Simulation summary

Ir (space group Fm-3m, No. 225), Br trapped at a vacancy, Br adjacent to 12 Ir / r²SCAN / Bader charge on Br: 0.02 e / Br Bader volume: 14.1 Å³